the gas-phase reaction NbCl5(NCMe) → NbCl5 + MeCN (NCMe: acetonitrile) was studied in a collision-limit estimate on r2SCAN-D4//PBE0-D3(BJ) (remark: not checked against measurements), where its upper limit of log10 k∞ (k∞ in s⁻¹) at 200 °C equals 9.8, its upper limit of log10 k∞ (k∞ in s⁻¹) at 300 °C equals 11.1 and its upper limit of log10 k∞ (k∞ in s⁻¹) at 400 °C equals 12.0.

An ordered monolayer of the carboxylic acid C19H38O2 (R-COOH → RCOO* + ½ H2, R = octadecyl) on bare Al(111) (4.84 molecules per nm², 1 per cell) was studied in optB88-vdW on rev-vdW-DF2 geometries (remark: this kind of calculation missed its lab check; such changes were mostly too negative; noisy by about 0.05 eV; a thicker slab binds a little more weakly), where its work function change upon coating equals -1.84 eV.

Within r2SCAN ΔSCF on HSE06 geometries, an O atom (bonded to 1 Si at 1.61 Å and 1 Ga at 1.78 Å with an angle of 140°; 2.9 Å from the defect's centre; 1.2 Å into the amorphous SiO2 from the interface) at an N vacancy (charge +1; 0.6 Å into the GaN from the interface) in a stack of GaN(1-100)–SiO₂ interface structure (remark: atoms' shifts narrowly missed their lab check; one small model of the interface; atoms move off their sites) is found to have an O 1s chemical shift relative to the same atom in the absence of the defect of 0.73 eV.

Within harmonic transition-state theory on rev-vdW-DF2, decomposition of Al(Me-amd)I2* to AlI₂* + Me-amd* on the Al-terminated (100) face of NiAl (Me-amd: N,N'-dimethylacetamidinate) (remark: this method missed its lab check on barriers; the surface itself rearranges; only an estimate, as no saddle converged; further bonds break past the saddle) is found to have a log10 of the reaction probability per gas-surface collision at 300 °C of 0.0.

Within r²SCAN, a Zn atom (bonded to 4 O; 2.69 Å from the defect) at an O vacancy holding two H (charge +2; as one H on metal and a hydroxyl; the missing O was bonded to 2 Ga and 2 Zn; nearest metals Zn at 1.5 Å, Ga at 1.9 Å, Zn at 2.2 Å, Ga at 2.3 Å and Ga at 3.3 Å) in amorphous multicomponent oxide with In, Ga and Zn cations in a mole ratio of 1:3:2 (remark: such values missed their lab check; a learned potential made the glass) is found to have a ⁶⁷Zn C_Q of 30.7 MHz and an asymmetry parameter of the nuclear quadrupole interaction of 0.80.

Within HSE, interstitial oxygen near the Si(001)/SiO₂ interface (model 2) (2.4 Å into the Si from interface 1, bonded to 2 Si at charge 0, Fermi level at the VBM of Si, against O2 molecules) (remark: one site in one model; not checked against measurements) is found to have an E_f (q = 0) of -2.88 eV.

Within LAK on r2SCAN geometries, Cd-doped GaAlAs₂ (P-4m2, 3.12% of Al sites substituted, 3.4×10²⁰ cm⁻³) (ordered alloy, periodically repeated neutral dopants, lattice constants fixed at the undoped r2SCAN values, no SOC) (remark: not checked against measurements) is found to have an E_V − E_F of 0.106 eV and a CBM position above E_F of 1.828 eV.

Within r2SCAN on HSE06 geometries, F on O's site next to Li on Ga's site in beta-Ga2O3 in C2/m (charge 0, spin 1/2, on the Ga site with 4 O at a mean 1.84 Å and the O site with 3 Ga at a mean 1.91 Å, about C1 symmetry, nucleus: Ga with 6 O at 1.92 to 2.08 Å, 2.02 Å from the atom with the most spin) (remark: the isotropic part lacks core polarization; in a test radical the isotropic part was over 25% off the all-electron value) is found to have a ⁶⁹Ga isotropic hyperfine coupling of -56.8 MHz and an axial hyperfine coupling constant b of ⁶⁹Ga (with A∥ = a + 2b) of -0.57 MHz.

Within optB88-vdW//rev-vdW-DF2, the overall reaction MoI₄(g) + 2 SiH₄(g) = MoSi₂(s) + 4 H₂(g) + 2 I2(g) (remark: this method missed its lab check, putting depositions too far uphill) is found to have an electronic energy change of the reaction, ΔE of -0.19 eV, a free energy of reaction, ΔG_r, at 200 °C and a partial pressure of 1 bar for each gas of -1.68 eV, a free energy of reaction, ΔG_r, at 300 °C and a partial pressure of 1 bar for each gas of -1.95 eV and a free energy of reaction, ΔG_r, at 400 °C and a partial pressure of 1 bar for each gas of -2.24 eV.

An O atom (bonded to 3 In and 1 Ga; 3.99 Å from the defect) at an O vacancy (charge 0; the missing O was bonded to 3 In; nearest metals In at 1.7 Å, In at 2.0 Å, In at 2.2 Å, In at 3.2 Å and In at 3.3 Å) in amorphous In-Ga oxide (In:Ga = 2:1) was studied in HSE06 on r2SCAN geometries (remark: such values missed their lab check; a learned potential made the glass), where its ¹⁷O NMR quadrupolar coupling parameter C_Q equals -2.13 MHz.

Within r²SCAN, N on As's site next to Si on Ga's site in zinc-blende GaAs in F-43m (charge -1, Cs symmetry, local vibrational mode: the 4th highest of 5) is found to have a harmonic frequency of 326 cm-1, a ν̃_harm (¹⁴N → ¹⁵N at the defect's N) of 326 cm-1 and a harmonic wavenumber for ²⁸Si → ³⁰Si isotopic substitution at the Si atom of the defect of 319 cm-1.

Within r2SCAN+rVV10//rev-vdW-DF2, the reaction Ru(hfac)2(CO)2* → Ru(CF3C(O)CC(CF3)O)(hfac)(CO)2* + H* on Ru(0001) precovered with 0.6 hfac per nm² (1.59 nm² cell, hfac: hexafluoroacetylacetonate) (remark: the same calculation in rev-vdW-DF2 missed its lab check on clean surfaces' barriers; any barrier to entering the layer is left out) is found to have a transition-state level on the energy profile, with the gas-phase reactant as zero of -3.55 eV.

Within HSE06 on r2SCAN geometries, an O atom (bonded to 3 Ga; 3.88 Å from the defect) at an O vacancy holding two H (charge 0; as two H on metals; the missing O was bonded to 1 In, 1 Ga and 1 Zn; nearest metals Ga at 1.7 Å, Zn at 2.1 Å, In at 2.3 Å, Ga at 3.3 Å and Ga at 3.7 Å) in amorphous In-Ga-Zn oxide (In:Ga:Zn = 1:4:1) (remark: such values missed their lab check; a learned potential made the glass) is found to have a ¹⁷O NMR quadrupolar coupling parameter C_Q of 5.00 MHz.

an unsupported 6-cation-layer (111) slab cleaved from ferroelectric o-Hf₀.₅Zr₀.₅O₂ (Pca21) (polar axis c, Hf and Zr in alternate planes, with 1 × (OH⁻ added on the positive face and H⁺ added on the negative face), doped with 1 La for Hf and 1 interstitial H per 45 Å² cell, dopants in the middle layers) was studied in r2SCAN+rVV10 (remark: not checked against measurements; sensitive to the arrangement of H; the k-mesh can miss a band edge), where its ionization potential (IP) on the positive-polarization side equals 6.57 eV, its VBM depth below the vacuum level of the negative polar face equals 6.15 eV, its electron affinity of the positive polar surface equals 2.36 eV, its E_ea (negatively polarised face) equals 1.94 eV and its theoretical bandgap energy (counting any surface states) equals 4.21 eV.

Within rev-vdW-DF2//r2SCAN+rVV10, EtSH adsorbed on amorphous Ta2O5 with 4.7 OH per nm² (coverage 0.79 per nm², intact) (remark: not checked against measurements; one small patch, and a learned potential made the glass; the surface is metastable, as it has a lower form) is found to have an adsorption energy (negative if bound) of -0.79 eV.

Within PBE0-D3(BJ) on r2SCAN+rVV10 geometries, the reaction Si-H + HBr → Si-Br + H2 of one molecule with one Si-H bond in hydrogenated amorphous silicon carbide (SiC:H) with 42% H (modelled as Si40C44H60) (lowest found in a search over such bonds) (remark: the same calculation in r2SCAN+rVV10 missed its lab check on reaction energies; the glass is a bond-switching model) is found to have a ΔE_r (free gas + empty glass → reacted glass + free gaseous byproduct, < 0 if favorable) of -1.11 eV.

A Zn atom (bonded to 4 O at 1.95 to 2.06 Å) in amorphous indium zinc oxide with an atomic In:Zn ratio of 1:5 (quenched, defect-free, sample ID 5) was studied in HSE06 on r2SCAN geometries (remark: such values missed their lab check; a learned potential made the glass), where its ⁶⁷Zn C_Q equals 18.1 MHz.

Within HSE, a complex of gallium at the magnesium position and nitrogen at the oxygen position in B1 magnesium oxide (charge -1, spin 1/2, about C4v symmetry, nucleus: Mg with 1 N at 2.08 Å and 5 O at 2.12 to 2.13 Å, 3.98 Å from the atom with the most spin) (remark: this charge is never the stable one; the isotropic part lacks core polarization) is found to have an isotropic hyperfine constant a(²⁵Mg) of -8.26 MHz and a ²⁵Mg axial hyperfine parameter b (A∥ = a + 2b) of -0.33 MHz.

Ca on Hf's site next to Ti on Hf's site in monoclinic HfO2 in P21/c (in its lowest form at each charge) was studied in HSE (remark: the pair may not be bound; the supercell may bias an open shell's anisotropy; not checked against measurements), where its algebraically smallest eigenvalue of P_ij, the elastic dipole tensor, in the -3 charge state with E_F at the valence-band edge (positive if the crystal expands) equals 5.4 eV, its intermediate principal value of the force dipole tensor (elastic dipole, positive for dilation of the crystal) in the -3 charge state, E_F at the valence band top equals 8.0 eV and its highest principal component of the elastic dipole tensor, P_max (charge state -3, Fermi level at the valence band maximum, positive for expansion of the host) equals 20.1 eV.

Within r2SCAN molecular dynamics, one impact of a neutral 15 eV Ar atom on freestanding graphene (perpendicular incidence, nominal impact point 0.1 Å from the midpoint of the top layer's widest interatomic gap, incidence axis 1.32 and 1.36 Å from C atoms in that layer, T_s = 0 K, depth zero at the host's topmost atom and increasing into the bulk) (remark: one trajectory, not a mean) is found to have a kinetic energy (KE) of the substrate atoms at a simulation time of 1.3 fs of 0.00 eV, a kinetic energy (KE) of the substrate atoms at a simulation time of 9 fs of 0.00 eV, a kinetic energy (KE) of the substrate atoms at a simulation time of 16.9 fs of 0.15 eV, a kinetic energy (KE) of the substrate atoms at a simulation time of 27.4 fs of 3.15 eV, a kinetic energy (KE) of the substrate atoms at a simulation time of 32.5 fs of 5.85 eV and a kinetic energy (KE) of the substrate atoms at a simulation time of 63.7 fs of 6.68 eV.

Al on Ge's site next to F on O's site in α-quartz GeO2 in P3121 (in its lowest form at each charge) was studied in DD-r2SCAN (remark: the supercell may bias an open shell's anisotropy; not checked against measurements), where its algebraically smallest eigenvalue of P_ij, the elastic dipole tensor, in the +1 charge state with E_F at the valence-band edge (positive if the crystal expands) equals -0.2 eV, its intermediate principal value of the force dipole tensor (elastic dipole, positive for dilation of the crystal) in the +1 charge state, E_F at the valence band top equals 0.3 eV and its highest principal component of the elastic dipole tensor, P_max (charge state +1, Fermi level at the valence band maximum, positive for expansion of the host) equals 1.7 eV.

the loss of one H atom from adsorbed NHNH to the Rh(100) surface, leaving NHN* and H* was studied in harmonic transition-state theory on r2SCAN+rVV10//rev-vdW-DF2 (remark: the same calculation in rev-vdW-DF2 missed its lab check on barriers), where its base-10 logarithm of the forward reaction rate constant in s⁻¹ at 200 °C equals 2.5, its base-10 logarithm of the forward reaction rate constant in s⁻¹ at 300 °C equals 4.5, its base-10 logarithm of the forward reaction rate constant in s⁻¹ at 400 °C equals 5.8, its log₁₀(k_−1/s⁻¹), reverse step, per site with θ = 1 for each reacting adsorbate, T = 300 °C equals 3.2 and its log10 of the reaction probability per gas-surface collision at 300 °C equals 0.0.

wz-Al₀.₆₇Sc₀.₃₃N:Ca,Hf with 8.33% Ca and 8.33% Hf as percentages of all cation sites (zero stress, single Al₂₄Sc₁₆Hf₄Ca₄N₄₈ SQS, homogeneous polarization switching via the nonpolar h-BN-like phase) was studied in r2SCAN+rVV10 (remark: not checked against measurements), where its polarisation switching barrier equals 52.7 meV per formula unit, its energy of the switched state relative to the initial state, with the dopant sites unchanged equals 10.4 meV per formula unit and its P_s along c (ΔP/2) equals 89.5 μC/cm².

the gas-phase dissociative ionization e⁻ + SnMe3(NiPr2) → SnMe2(NiPr2)⁺ + CH3 + 2 e⁻ was studied in B2GP-PLYP-D3(BJ)//ωB97X-D3(BJ) (remark: not checked against measurements), where its thermodynamic threshold energy at 0 K equals 8.48 eV.

Within r²SCAN, an O atom (bonded to 2 In, 1 Ga and 1 Zn at 1.82 to 2.47 Å) in amorphous multicomponent oxide with In, Ga and Zn cations in a mole ratio of 2:3:1 (quenched, defect-free, sample ID 6) (remark: such values missed their lab check; a learned potential made the glass; the sign means little, as η is near 1) is found to have a ¹⁷O NMR quadrupolar coupling parameter C_Q of 2.88 MHz and an asymmetry parameter of the nuclear quadrupole interaction of 0.98.

Within r2SCAN+rVV10, a surface O atom (bonded to 3 In, and to Mo of the adsorbate; 0.3 Å below the adsorbate-free surface's top heavy atom) beside intact adsorbed MoO2Cl2 on pristine bixbyite-type In₂O₃(111) (surface coverage 0.56 nm⁻²) (remark: at best metastable, as a reacted form is lower) is found to have a d_min(O–In) of 2.25 Å, a longest O-In bond distance of 2.27 Å and a bond length between surface O and adsorbate Mo of 1.99 Å.

a Cu monomer on Ag(100) was studied in GGA-PBEsol (remark: the same calculation in r2SCAN+rVV10 missed its lab check on metal adatoms), where its adatom adsorption energy, E_ads = E(slab+atom) − E(slab) − E(atom) equals -3.053 eV.

Within HSE, niobium at the zirconium position in zircon-type ZrSiO₄ (remark: less sure for a partly filled d or f shell; the host's gap may be too narrow; this method missed its lab check) is found to have a (+/0) level relative to the valence band maximum of 3.76 eV and a (+/0) level's depth below the conduction band minimum of 2.70 eV.

the gas-phase dissociative ionization e⁻ + SeH(NEt2) → Se(NEt2)⁺ + H + 2 e⁻ was studied in B2GP-PLYP-D3(BJ)//ωB97X-D3(BJ) (remark: not checked against measurements), where its thermodynamic threshold energy at 0 K equals 10.01 eV.

Within r²SCAN, a Zn atom (bonded to 4 O; 3.84 Å from the defect) at interstitial H (charge +1; as a hydroxyl; nearest metals Zn at 2.4 Å, Zn at 2.4 Å, Zn at 2.5 Å, Zn at 2.7 Å and In at 2.7 Å) in amorphous multicomponent oxide with In, Ga and Zn cations in a mole ratio of 1:1:4 (remark: such values missed their lab check; a learned potential made the glass) is found to have a ⁶⁷Zn C_Q of -7.1 MHz and an asymmetry parameter of the nuclear quadrupole interaction of 0.41.

Within LAK on r2SCAN geometries, an In atom (with a share of the trapped electrons; neighbours O at 2.13, 2.14, 2.15 and 2.33 Å; nearest metal In at 2.74 Å; 4.39 Å from the defect) at interstitial H (charge -1; as a hydroxyl; nearest metals Ga at 2.4 Å, In at 2.6 Å, In at 2.7 Å, In at 2.7 Å and In at 3.2 Å) in amorphous multicomponent oxide with In, Ga and Zn cations in a mole ratio of 10:1:1 (remark: such values missed their lab check, which had only other elements; a learned potential made the glass; metals trap two of the electrons, and in HSE06 such forms are almost never as stable as charge +1; includes a lasting rearrangement of the glass) is found to have a C_Q (e²qQ/h) of ¹¹⁵In of -185 MHz and an asymmetry parameter of the nuclear quadrupole interaction of 0.41.

gaseous W(CO)5(NMe3) (name: pentacarbonyl(trimethylamine)tungsten) was studied in G0W0@ωB97X-D3(BJ)//ωB97X-D3(BJ) (remark: not checked against measurements), where its E_B of occupied level 7 (numbered from the HOMO, degenerate levels grouped) equals 14.0 eV, its E_B of occupied level 8 (numbered from the HOMO, degenerate levels grouped) equals 14.1 eV, its E_B of occupied level 9 (numbered from the HOMO, degenerate levels grouped) equals 14.5 eV, its E_B of occupied level 10 (numbered from the HOMO, degenerate levels grouped) equals 14.6 eV, its E_B of occupied level 11 (numbered from the HOMO, degenerate levels grouped) equals 14.9 eV and its E_B of occupied level 12 (numbered from the HOMO, degenerate levels grouped) equals 15.2 eV.